Calculated properties

Calculations on an O atom (of a hydroxyl; neighbours Ga at 2.07 Å (which has 5 O), In at 2.24 Å (6 O), In at 2.26 Å (6 O); H at 0.978 Å; 0.98 Å from the defect) at interstitial H (charge +1; as a hydroxyl; nearest metals In at 2.4 Å, Ga at 2.5 Å, In at 2.6 Å, Ga at 3.0 Å and Ga at 3.4 Å) in a-In-Ga-O (cation ratio In:Ga = 1:5) (broadened by 1 eV, energy scale aligned to the experimental peak of ZnO) with r2SCAN with a full core hole (remark: not checked against measurements; a learned potential made the glass) yield a maximum cross-section σ_max of the 1st of 3 O K-edge absorption peaks of 1.49 Mb, an O K-edge XAS peak cross-section (peak 2 of 3) of 0.84 Mb and an O K-edge absorption cross section at the 3rd of 3 peaks of 0.79 Mb.
Calculations on the reaction AlCl* → Al* + Cl* on Al/Rh-terminated RhAl(110) precovered with 4.9 AlCl per nm² (1.01 nm² cell) with rev-vdW-DF2 (remark: this method missed its lab check on clean surfaces' barriers; an adsorbed state may be short-lived; the barrier may be too high, as the path starts above the reactants' lowest state) yield an ETS − E(separately adsorbed products) of 0.49 eV.
Calculations on an interstitial P atom in monoclinic hafnia (charge state +3) with HSE06 yield an interatomic distance r(P–O) to the 4th closest O atom of 2.48 Å and a bond-stretching force constant k between P and its 4th closest O atom of -1.0 eV/Å².
With PBEsol, we obtain for hexagonal beryllium in P6₃/mmc (tensile loading in the [0001] direction, uniaxial stress state) (remark: not checked against measurements) an ε_eng at peak tensile stress of 15 %.
With r2SCAN, we obtain for P-4m2 InAlP₂ doped with 1.4×10^21 cm^-3 Te on P sites (6.25% substitution) (non-SOC calculation, ordered alloy host at its undoped r2SCAN lattice constants, periodic neutral impurity array) (remark: the same calculation in HSE06 missed its lab check; the sampled k-points may miss some valleys) a height of the Fermi level above the valence band top of 2.241 eV, an optical (conductivity) effective mass of electrons of 0.436 m_e and a Drude plasma frequency of 2.08 eV.
Calculations on a complex of a F atom occupying a C lattice site and C on the Si site in 4H-silicon carbide (4H polytype, charge +2, spin 1/2, on the hexagonal site of Si and the quasi-cubic site of C, about Cs symmetry, nucleus: C with 3 C at 1.56 to 1.57 Å, part of the defect and with the most spin) with HSE06 yield a principal ¹³C hyperfine coupling constant of smallest magnitude of 43.4 MHz, an intermediate-magnitude principal value of the ¹³C hyperfine tensor of 43.5 MHz, a ¹³C hyperfine tensor eigenvalue with the largest absolute value of 218 MHz and a core polarisation term of the ¹³C isotropic HFCC of -70.2 MHz.
Calculations on a single Au adatom on Pt(111) under 1.5% of biaxial compression with transition-state theory on r2SCAN+rVV10 (remark: not checked against measurements; the program warned about an electronic state) yield a k_hop per path along the easiest direction (T = 25 °C) of 1.1e+09 s⁻¹, a k_hop per path along the easiest direction (T = 100 °C) of 4.5e+09 s⁻¹, a k_hop per path along the easiest direction (T = 250 °C) of 2.3e+10 s⁻¹ and a k_hop per path along the easiest direction (T = 400 °C) of 5.8e+10 s⁻¹.
With HSE06 on r2SCAN geometries, we obtain for a Ga atom (bonded to 5 O; to 4 O without the defect; 3.92 Å from the defect) at interstitial H (charge -1; as H on metal; nearest metals Zn at 1.6 Å, In at 1.9 Å, Zn at 2.5 Å, Ga at 3.5 Å and Ga at 3.5 Å) in amorphous InGaZnO4 (remark: such values missed their lab check; a learned potential made the glass; usually not the lowest form at this charge) a ⁷¹Ga quadrupolar coupling constant C_Q of -24.6 MHz.
Calculations on an N vacancy with added O near the interface of Si3N4 on the polar faces of GaN (1.4 Å into the GaN from interface 1, the Ga face, (0001), of GaN against Si3N4) with HSE06 (remark: one site in one model; one charge is only metastable; this method missed its lab check) yield an Et − Ev (+1/-1), GaN of 3.79 eV.
With TASK, we obtain for O interstitial near the amorphous ZrO₂/amorphous Al₂O₃ interface (distance to interface 2 = 5.1 Å, in a-Al₂O₃, CN(O) = 2 at q = +2, CN(Al) = 3 at q = -2) (remark: one site in one model; a metastable level in HSE06; the defect moves or rebonds away from this site; the same calculation in HSE06 missed its lab check) a thermodynamic transition level ε(0/-1) relative to the valence band maximum of amorphous ZrO₂ of 1.32 eV.
With RPBE//rev-vdW-DF2, we obtain for OCFO* → CFO* + O* on Ir(100) (remark: not checked against measurements) a ΔE of reaction with adsorbates at infinite separation of 0.18 eV.
With CCSD(T)//ωB97X-D3(BJ), we obtain for gaseous Ge(allyl)2 (name: bis(allyl)germanium) (remark: not checked against measurements) a vertical ionization energy of 8.02 eV, an adiabatic ionization potential of 7.58 eV, an adiabatic electron affinity (rearranged anion) of 0.51 eV and a vertical photodetachment energy of the anion in its rearranged form of 1.08 eV.
With transition-state theory on RPBE//r2SCAN+rVV10, we obtain for the reaction PH2* + H* → PH* + H2(g) (elimination from an adsorbed fragment; the group's H leaves with the other site's H) at two bonded surface atoms (Ge-PH2 and Ge-H) on otherwise H-covered Si(110) (1.25 nm² cell) (remark: not checked against measurements) a log₁₀(k/s⁻¹) for barrier crossing at 400 °C of 0.3, a log₁₀(k/s⁻¹) for barrier crossing at 600 °C of 3.5, a log₁₀(k/s⁻¹) for barrier crossing at 800 °C of 5.5 and a log₁₀(k/s⁻¹) for barrier crossing at 1000 °C of 6.9.
With a mean-field microkinetic model on optB88-vdW//rev-vdW-DF2 (worse than guessing on published processes), we obtain for thermal ALD of TiSi2 on Si-terminated C49-TiSi2(021) (axes a < c < b) from Ti(CH3)2Cp2, then Si3H8 (doses: 10 Pa for 2 s then 100 Pa for 10 s, with 5 s purges) (remark: this model missed its lab check; the model has no sink for the precursor's carbon, so any that stays limits growth; no growth of TiSi2, with solid SiC favoured; that may be false, as this functional puts deposition too far uphill) a net GPC (Si, 100 °C) of 0.00 atoms/nm², a net GPC (Ti, 100 °C) of 0.00 atoms/nm², a net GPC (Si, 200 °C) of 0.00 atoms/nm², a net GPC (Ti, 200 °C) of 0.00 atoms/nm², a net GPC (Si, 300 °C) of 0.00 atoms/nm² and a net GPC (Ti, 300 °C) of 0.00 atoms/nm².
With optB88-vdW//rev-vdW-DF2, we obtain for the reaction Co(iPr-amd)2* → Co(CH3CH(CH3)NC(CH2)NCH(CH3)CH3)(iPr-amd)* + H* on Si-terminated CoSi2(111) precovered with 4.0 I per nm² (1.49 nm² cell, iPr-amd: N,N'-diisopropylacetamidinate) (remark: the same calculation in rev-vdW-DF2 missed its lab check on clean surfaces' barriers; it binds differently on the clean surface) a ΔEa,app (covered − clean), with gas-phase reference states of 1.68 eV.
With HSE06 on r2SCAN geometries, we obtain for an O atom (bonded to 1 In, 1 Ga and 1 Zn at 1.83 to 2.13 Å) in a-InGaZnO (In:Ga:Zn = 3:2:1) (quenched, defect-free, sample ID 3) (remark: such values missed their lab check; a learned potential made the glass) a nuclear quadrupole coupling constant C_Q of ¹⁷O of 5.26 MHz.
With rev-vdW-DF2, we obtain for atomic chlorine on Rh(110) (1.6 Cl/nm², most stable site) a Cl vibrational frequency (lowest of three modes, frozen lattice) of 60 cm^-1, a frequency ν of the second stiffest of the three localized Cl modes with the host held fixed of 156 cm^-1 and a Cl vibrational frequency (highest of three modes, frozen lattice) of 247 cm^-1.
With DD-PBE0 on HSE06 geometries, we obtain for a Pd atom occupying an Al lattice site in wurtzite aluminum nitride in P6₃mc (charge +1, spin 1, about C3v symmetry, nucleus: Al with 4 N at 1.87 to 1.91 Å, 3.02 Å from the atom with the most spin, mean of 3 alike) (remark: the isotropic part lacks core polarization) an isotropic hyperfine parameter a for ²⁷Al of -5.00 MHz and a ²⁷Al anisotropic hyperfine constant b (A∥ = a + 2b) of 0.32 MHz.
Calculations on a Cr atom occupying a B lattice site in c-boron nitride (N↑ − N↓ equivalent to 2 μB at q = +1 and 3 μB at q = 0) with r2SCAN (remark: this method missed its lab check) yield a trap level Et − Ev (+1/0) of 2.52 eV and a trap depth Ec − Et (+1/0) of 2.47 eV.
Calculations on scission of C₂H₅* into CH₃* and CH₂* on Al-terminated ZrAl₃ (110) in the D0₂₃ (ZrAl3-type) structure with r2SCAN+rVV10//rev-vdW-DF2 (remark: not checked against measurements) yield a ΔE of reaction with adsorbates at infinite separation of -0.35 eV.
Calculations on the removal of one surface atom as SiF4(g) on monolayer F-terminated Si(111) (one F per top Si atom) after uptake of a further 3.5 F atoms per nm² (surface unit cell of 1.15 nm²) with HSE06//r2SCAN+rVV10 (remark: not checked against measurements; a rebuilt layer, which a real surface needn't reach; an upper bound) yield a ΔE_rem (minimum over sites found, any ligands supplied by the surface) of 1.73 eV.
Calculations on an S vacancy with added 2 F near the interface of amorphous HfO2 on monolayer MoS2 (1.5 Å into the monolayer MoS2 from interface 1) with HSE06+D3(BJ) (remark: one site in one model; one charge is only metastable; includes a wider rearrangement of the stack; this method missed its lab check) yield an energy separation from the monolayer MoS₂ VBM up to the (+1/0) transition level of -0.80 eV.
Calculations on an interstitial Y in OSG (SiCOH) (a quarter of bridging linkages CH₂) (charge state 0, averaged over the lowest-energy site in each cell) with HSE06 on r2SCAN geometries (remark: not checked against measurements; the glass is a bond-switching model) yield an E_sol (ref. free Y atom) of -2.77 eV.
Calculations on the etch step *RuO2F + *F → RuO2F2(g) (the Ru is an adatom, and takes F from the terrace) on Ru(10-10) with a terrace F coverage of 1.1 nm⁻² (surface unit cell of 0.92 nm²) with r2SCAN+rVV10 (remark: r2SCAN+rVV10's magnetism here may be an artefact) yield a Bader charge of the reacting F atom in the activated complex of -0.66 e.
Calculations on C–SiH₃ bond scission in cyclo[CH(SiH₃)CHCHCHCH]* giving (Cp)* + SiH₃* on Mo/Si-terminated tetragonal MoSi₂(110) with optB88-vdW//rev-vdW-DF2 (remark: the same calculation in rev-vdW-DF2 missed its lab check; the barrier may be far too high, as the path may not begin at the reactant's lowest pose) yield a barrier height from the adsorbed reactant to the transition state of 1.15 eV and a saddle-point energy with respect to the gaseous reactant of -1.09 eV.
With harmonic transition-state theory on optB88-vdW//rev-vdW-DF2, we obtain for the surface reaction SiH₂Cl₂* → SiHCl₂* + H* on silicon-terminated Mo₃Si(110) precovered with 3.7 PF₃/nm² (1.35 nm² surface supercell) (remark: the same calculation in rev-vdW-DF2 missed its lab check on clean surfaces' barriers; the layer rearranges into a higher form than its reference, and a lower one may exist; an adsorbed state may be short-lived) a decadic logarithm of the forward rate coefficient in s⁻¹ at 200 °C of 12.3, a decadic logarithm of the forward rate coefficient in s⁻¹ at 300 °C of 12.5 and a decadic logarithm of the forward rate coefficient in s⁻¹ at 400 °C of 12.6.
Calculations on an O atom (bonded to 2 In and 2 Zn; 2.47 Å from the defect) at an O vacancy holding two H (charge 0; as two H on metals; the missing O was bonded to 3 In and 1 Zn; nearest metals Zn at 2.3 Å, In at 2.3 Å, In at 2.4 Å, In at 2.5 Å and In at 3.0 Å) in a-InGaZnO (In:Ga:Zn = 1:3:6) with HSE06 on r2SCAN geometries (remark: such values missed their lab check; a learned potential made the glass) yield a nuclear quadrupole coupling constant C_Q of ¹⁷O of -2.84 MHz.
With HSE06 ΔSCF on r2SCAN geometries, we obtain for a complex of a Li atom occupying a Zn lattice site and an Al atom occupying a Zn lattice site in sphalerite zinc(II) selenide (charge 0, atom: Li with 4 Se at 2.46 to 2.51 Å, part of the defect) (remark: such values missed their lab check, which had only other elements) a Li 1s binding energy minus that of lithium substituting for zinc in charge state -1 of 0.43 eV.
Calculations on an ordered monolayer of the thiol C12H10S (R-SH → RS* + H*, R = biphenyl-4-yl, H* on a surface anion) on clean GaN(10-10) surface (2-molecule cell, 4.06 molecules/nm²) with BEEF-vdW on rev-vdW-DF2 geometries (remark: this kind of calculation missed its lab check; such changes were mostly too negative) yield a ΔΦ (vacuum level shift, no band bending) of -0.53 eV.
With HSE06//r2SCAN+rVV10, we obtain for the tetragonal SrTiO₃(001) surface with TiO₂ termination, bare to begin with, plus 2.5 adsorbed HCl per nm² (surface unit cell of 1.21 nm²) a ΔE_vac vs. the unmodified surface (referenced to the potential deep in the slab) of 1.40 eV.
Calculations on a C atom (in C9H21O3Ti; bonded to H, O and 2 C; C-O 1.41 Å, C-C 1.52 Å; one of 2 alike) of the adsorbed product of the step O-H* + Ti(OiPr)4 → O-Ti(OiPr)3* + iPrOH on ZnO(0001) (wurtzite, hydroxylated, 5.6 bridging OH/nm²) (adsorbed at a surface density of 0.92 × 10¹⁴ per cm²) with r2SCAN ΔSCF on r2SCAN+rVV10 geometries (remark: its lab check passed, but had no case like this; the slab has an unscreened polarization field; the slab's own field lowers the top's lines by roughly 0.2 eV against the substrate's; the product may have lower forms) yield an EB(C 1s) (adsorbate-free surface E_vac = 0, calibrated to one experimental line) of 289.04 eV.
With CCSD(T)//ωB97X-D3(BJ), we obtain for gaseous Co(CO)(NO)(CNMe) (name: carbonyl(methyl isocyanide)(nitrosyl)cobalt) a vertical ionization energy of 6.94 eV.